Calculated properties

Formula & Space group & Case & Functional & Calculated band-gap energy [eV] \\
\hline
monoclinic Y3Sc2AlN6 & C2/m & (010) face, 14.7-Å-thick slab & DFT-PBEsol & 0.2 \\